* ScAg5 (space group C2/m), +2% isotropic strain within the (010) plane: r2SCAN (remark: doubtful) strain-induced change in total energy 1.692 meV per atom
* Cd3Zn5Se4Te4 (space group R3m), -2.25% uniaxial strain along [0001]: PET-OMAD-S (machine-learned potential) strain-induced change in total energy 3.151 meV per atom, uniaxial stress (+ tensile, − compressive) -1.646 GPa
* Sc2Se3 (space group Fddd), -1% isotropic strain within the (001) plane: PET-OMAD-S (machine-learned potential) strain-induced change in total energy 1.476 meV per atom, half-trace of the in-plane stress tensor (compression negative) -1.042 GPa
* Fe5Co6Ga (space group Cmmm), +1.5% shear strain between [001] and [010]: PET-OMat-S (machine-learned potential) strain-induced change in total energy 1.055 meV per atom, shear stress 1.942 GPa